## sapphire (Al2O3), sodium substitutional on aluminum, M_tot = 2 μ_B at q = 0, M_tot = 1 μ_B at q = -1
DD-r²SCAN + one-dimensional multiphonon theory with HSE06 coupling results
remark: from an extrapolated curve; near or past the s-wave limit, so it only shows fast capture; such values missed their lab check badly, and real capture can be far faster
direct MPE hole capture cross section at room temperature (initial charge -1): 2e-14 cm²

## gas-phase protolysis Pt(CH3O)(MeCp)(CH3)2 + CH3OH → Pt(CH3O)2(MeCp)(CH3) + CH4
PW6B95-D3(BJ)//ωB97X-D3(BJ) results
remark: the same calculation in ωB97M-V missed its lab check on transition metals' reaction enthalpies
ΔH_r(T = 298 K): 19.6 kJ/mol

## bare AlN(10-10), recoil ejection of Al from the surface, kick along the outward normal to the Al atom, which has 4 Al-N bonds to the surface and lies 0.76 Å below the highest atom, 0.93 nm² cell at 0 K
r²SCAN molecular dynamics results
remark: not checked against measurements
estimated outward kinetic energy of the ejected Al atom after a recoil of 17.92 eV: 0.81 eV
estimated outward kinetic energy of the ejected Al atom after a recoil of 19.72 eV: 2.90 eV

## ordered Hf0.5Zr0.5O2 [Cmmm], silver substitutional on zirconium
G₀W₀@r²SCAN + r²SCAN relaxation energies results
remark: less sure for a partly filled d or f shell; the host's gap may be too narrow; not converged with the cell's size; not checked against measurements
ε(2-/3-) − E_v: 2.86 eV

## initially clean Al(111) with 1.2 Br atoms added per nm², recoil ejection of Br from the surface, outermost Br atom with 1 Br-Al bond to the surface, 3.66 eV recoil along the outward surface normal, 0.83 nm² cell, 0 K, single trajectory
r²SCAN molecular dynamics results
PE gain (t = 17.5 fs): 0.50 eV
PE gain (t = 38.52 fs): 1.16 eV
PE gain (t = 61.86 fs): 1.62 eV
PE gain (t = 94.65 fs): 1.90 eV
PE gain (t = 147.63 fs): 2.47 eV
PE gain (t = 178.79 fs): 2.80 eV

## H2(ad) → 2 H(ad) on the MeCp-precovered Ir(211) surface, 2.2 MeCp per nm², lateral cell area: 1.82 nm²
harmonic transition-state theory on RPBE//rev-vdW-DF2 results
remark: the barrier may be too high, as the path starts above the reactants' lowest state; the saddle is mainly another motion than the bond's breaking
log₁₀(k_−1/s⁻¹), reverse step, per site with θ = 1 for each reacting adsorbate, T = 300 °C: 0.5
log10 of the probability of reaction per impinging gas molecule at 300 °C, provided the layer does not block it: -9.0

## reaction Co(tmeda)(CH3)Cl* → Co(tmeda)Cl* + CH3* on Co(0001), tmeda: tetramethylethylenediamine
r²SCAN+rVV10//rev-vdW-DF2 results
remark: this method puts whole depositions too far uphill; a pose with a barely broken bond is lower
reaction energy with each species adsorbed separately: -0.61 eV

## zinc-blende GaP [F-43m], Si on P's site, net spin 1 μB at charge 0 and 0 μB at charge -1
DD-r²SCAN results
mass-weighted displacement ΔQ between charge states 0 and -1: 1.05 amu^½ Å
maximum atomic displacement between charge states 0 and -1: 0.05 Å

## oxygen vacancy (V_O) in amorphous indium zinc oxide with In:Zn = 1:1, realization no. 3 of the 162-atom cell
HSE06 + transition-state theory with r²SCAN prefactors results
remark: a learned potential made the glass; not checked against measurements; corrected for the glass's own relaxation
log₁₀(D / cm² s⁻¹) in charge state +2 at 100 °C: -16.6
log₁₀(D / cm² s⁻¹) in charge state +2 at 200 °C: -13.6
log₁₀(D / cm² s⁻¹) in charge state +2 at 300 °C: -11.7

## RuO2 [P42/mnm], one B atom captured by the Ru monovacancy, B coordinated by 3 O, vacancy formation energy included, B from B2H6 releasing H2, removed Ru referenced to elemental Ru
r²SCAN results
remark: not checked against measurements; run without spin, though r2SCAN would give the crystal moments
solution energy without ZPE correction: -1.00 eV
ZPE-corrected solution energy: -1.28 eV

## clean Rh(111) surface, band of the bend of CH bonded to two C and Rh (mixed with the C-C stretch of CH bonded to two C and Rh; the 3rd highest in wavenumber of 6 such; 2 modes per cell) at the reacting site before the step C5H5* + H* → CpH (earlier: CpH dissociates at a bond to H), A_cell = 1.0 nm²
r²SCAN+rVV10 results
weight of the assigned motion in the band: 76 %

## diamond cubic Si, complex of a substitutional carbon impurity and a substitutional antimony impurity, M_tot = 0 μ_B at q = +1, M_tot = 1 μ_B at q = 0
HISS results
remark: the pair isn't bound at some charges
mass-weighted displacement ΔQ between charge states +1 and 0: 2.53 amu^½ Å
maximum atomic displacement between charge states +1 and 0: 0.40 Å

## ruthenium(0001) carrying a quarter monolayer of oxygen in hcp hollows, (2×2), band of the antisymmetric C-H stretch of CH3 bonded to N (the 2nd highest in wavenumber of 3 such; 2 modes per cell) at the reacting site after the step Hf(NMe2)4 → Hf(NMe2)3* + NMe2*, A_cell = 1.0 nm²
rev-vdW-DF2 results
remark: not checked against measurements; the product may have lower forms
integrated IR absorption intensity per cell, polarised along the surface normal: 7.9 km/mol

## Nb [Im-3m], Ru on Nb's site at the 1/2⟨111⟩ screw dislocation, Burgers vector 1/2⟨111⟩, line along ⟨111⟩, one defect per 8.5 Å of line
RPBE on PBEsol geometries results
remark: the same calculation in r2SCAN missed its lab check in other metals; only the best place tried, as it's hardly bound or is repelled
dislocation binding energy E_b (E_b > 0 means attraction): -0.04 eV

## IrAl [Pm-3m], lanthanum substitutional on aluminum
r²SCAN results
net Bader charge of lanthanum: 1.22 e
magnetic moment on the La atom: 0 Bohr magnetons
defect relaxation volume: 20.1 Å³
closest La-Ir contact: 2.76 Å
closest La-Al contact: 3.07 Å

## initially clean Cu(110) with 5.6 N atoms added per nm², recoil ejection of N from the surface, momentum imparted along the outward normal to the topmost atom, N, held to the surface by 4 N-Cu bonds, 0.72 nm² surface cell at 0 K
PBEsol on r²SCAN geometries results
remark: the same calculation in r2SCAN missed its lab check on differences between elements' cohesive energies
vertical dissociation energy for removing a neutral nitrogen atom at fixed geometry: 6.03 eV

## amorphous indium zinc oxide with an atomic In:Zn ratio of 2:1, Zn atom (bonded to 4 O; 3.93 Å from the defect) at an O vacancy with one H 2.5 Å away (charge -1; as H on metal; the missing O was bonded to 4 In; the metals nearest to the vacant site are In at 1.6 Å, In at 1.9 Å, In at 2.4 Å, In at 2.6 Å and Zn at 3.6 Å)
HSE06 on r²SCAN geometries results
remark: such values missed their lab check; a learned potential made the glass; it may ionize in a larger cell; metals trap two of the electrons, and in HSE06 such forms are almost never as stable as charge +1
⁶⁷Zn NMR quadrupolar coupling parameter C_Q: -14.2 MHz

## wurtzite GaN [P63mc], F on N's site next to Sc on Ga's site, in its lowest form at each charge
r²SCAN results
remark: not checked against measurements
ε(2+/0) − E_v: 1.99 eV
pressure coefficient of the (+2/0) charge transition level with respect to the valence band edge: -5 meV/GPa
rate of change with pressure of E_C − E_T for the (+2/0) level: 41 meV/GPa

## gaseous SiS2, name: silicon disulfide
binary-encounter-Bethe (BEB) theory on G0W0 levels//ωB97X-D3(BJ) results
remark: not checked against measurements
electron-impact ionization rate constant (Maxwellian EEDF, T_e = 2 eV): 3.6e-16 m³/s
electron-impact ionization rate constant (Maxwellian EEDF, T_e = 3 eV): 3e-15 m³/s
electron-impact ionization rate constant (Maxwellian EEDF, T_e = 5 eV): 1.9e-14 m³/s
electron-impact ionization rate constant (Maxwellian EEDF, T_e = 10 eV): 8.9e-14 m³/s

## anatase TiO2 co-doped with 1 W on Ti and 2 N on O sites per 16 formula units, stress-free Pm cell, most stable ordering found, in the frame of the ideal anatase cell with a ≤ b
PBEsol on r²SCAN+rVV10 geometries results
remark: not checked against measurements
a-axis Born effective charge averaged over the O atoms: -3.44 e
average Z*_bb(O): -3.12 e
site-averaged BEC of O along c: -2.89 e
a-axis Born effective charge averaged over the N atoms: -1.06 e
average Z*_bb(N): -5.63 e
site-averaged BEC of N along c: -2.69 e

## CH3 adsorbate on delta-Ni2Si(100) indexed with b < a < c, Ni termination, precovered with CH2CHCH2 at 2.9 nm⁻², lateral cell area: 1.05 nm²
rev-vdW-DF2 results
d(C_ads–Si_surf), shortest: 1.95 Å
d(C_ads–Ni_surf), shortest: 2.25 Å
longest C–H bond in the adsorbed species: 1.13 Å

## interstitial H near the interface of HfO2 on GaN(0001), 0.1 Å into the GaN from interface 2, the N face, (000-1), of GaN against HfO2, bonded to 1 N at charge +1, bonded to 3 Hf at charge -1
TASK results
remark: one site in one model; shallow levels aren't counted; includes a wider rearrangement of the stack
thermodynamically stable charge state for E_F at the GaN valence band maximum: 1 e
most stable defect charge when the Fermi energy is at the bottom of the GaN conduction band: -1 e

## monoclinic P21/c ZrO2 with 6.25% cation-site Ca doping and 3.12% of O sites vacant for charge compensation, on a (001) polar-phase template at 0% epitaxial strain, in its own energetically favored orientation, one Zr30Ca2O62 quasirandom configuration
r²SCAN+rVV10 results
Z*(Ca), mean: 2.48 e
Z*(Zr), mean: 5.24 e
Z*(O), mean: -2.62 e

## β-Ga2O3 [C2/m], Ca on Ga's site next to interstitial Ga, charge +1, spin 1/2, on the Ga site with 6 O at a mean 2.00 Å, about C1 symmetry, nucleus: Ca with 6 O at 2.16 to 2.30 Å, part of the defect, 5.9 Å from the atom with the most spin
PBEsol on HSE06 geometries results
remark: this charge is never the stable one; the isotropic part lacks core polarization
isotropic ⁴³Ca hyperfine coupling a: -0.35 MHz
anisotropic ⁴³Ca hyperfine constant b (A∥ = a + 2b): -0.04 MHz

## H interstitial in amorphous In-Hf-O (In:Hf = 5:1), E_F = E_CBM, μ = ½E(H2)
DD-PBE0 results
remark: a learned potential made the glass; not checked against measurements
site-to-site variation (standard deviation) of ΔH_f for the defect with charge +1: 0.17 eV
site-to-site standard deviation of the defect formation energy (q = -1, hydride only for q = -1): 0.31 eV

## reaction HfCp2NCl* → HfCp2N* + Cl* on Hf/N-terminated HfN(100)
RPBE//rev-vdW-DF2 results
remark: this method puts whole depositions too far uphill; an adsorbate's ring lies on the surface, and has nearly left its metal
reaction energy with each species adsorbed separately: 0.48 eV

## gas-phase oxidative addition of CH3CH2I to CuI to form Cu(C2H5)I2
PW6B95-D3(BJ)//ωB97X-D3(BJ) results
remark: the same calculation in ωB97M-V missed its lab check on transition metals' reaction enthalpies; a species has a lower, rearranged form; the path may end in a higher isomer of the product; a species is a high-lying triplet, not what would really form
ΔH_r(T = 298 K): 39.5 kJ/mol

## m-ZrO2, complex of a lanthanum substitutional on zirconium and an oxygen-site vacancy, ground-state configuration in each charge state
HSE06 results
remark: not checked against measurements
Ω_rel at q = 0: 7.8 Å³

## tin substituted into the Σ9 (221)[1-10] symmetric tilt grain boundary of fcc gold, GB coverage of one Sn atom per 0.51 nm², uniaxial strain along the GB normal at 0 K with no lateral strain, 76-site bicrystal supercell, shortest dimension 5.8 Å, 13 Å between GBs, zero strain at the solute-free bicrystal length, positive in tension
r²SCAN results
remark: not fully relaxed
normal stress σ at a strain of 11.25%: 7.1 GPa
normal stress σ at a strain of 15%: 6.0 GPa
normal stress σ at a strain of 21%: 5.4 GPa

## P_Si–H complex near the interface between SiO2 and the polar faces of 4H-SiC, 5.8 Å into the 4H-SiC from its (0001) silicon-face interface with SiO2 (interface 1)
HSE06 results
remark: one site in one model; the passivant doesn't stay bonded at the defect; not checked against measurements
binding energy with respect to free atomic hydrogen (positive when bound) for E_F at the valence band edge of 4H-SiC: 1.27 eV
energy gain on capture of a neutral H atom from vacuum (Fermi level at the centre of the 4H-SiC gap, positive if exothermic): 0.09 eV
BE w.r.t. free H atom (positive = bound, E_F at 4H-SiC CB edge): 1.66 eV

## the reaction CHNH* → CH* + NH* on Al/Cu-terminated θ-CuAl2(101)
r²SCAN+rVV10//rev-vdW-DF2 results
remark: the same calculation in rev-vdW-DF2 missed its lab check
forward activation barrier from the adsorbed reactant: 1.32 eV

## reaction Sc(cyclo[C(CH2)CHCHCHCH])(MeCp)2* → Sc(MeCp)2* + cyclo[C(CH2)CHCHCHCH]* on Sc/Si-terminated ScSi(010) (axes c < a < b)
harmonic transition-state theory on r²SCAN+rVV10//rev-vdW-DF2 results
remark: the same calculation in rev-vdW-DF2 missed its lab check on barriers
log₁₀(k_−1/s⁻¹), reverse step, per site with θ = 1 for each reacting adsorbate, T = 300 °C: 5.3